Calculated properties

According to vdW-DF-cx, hcp Ni (spins alternating (11-20) planes) (remark: doubtful: it includes the strain energy of another functional's geometry) has an energy with respect to the ferromagnetically initialized state of 52.65 meV per Ni atom.

According to DFT-LDA, NiWO4 [P2/c] (no spin) (remark: doubtful: it includes the strain energy of another functional's geometry) has an energy with respect to the ferromagnetically initialized state of 207.0 meV per Ni atom.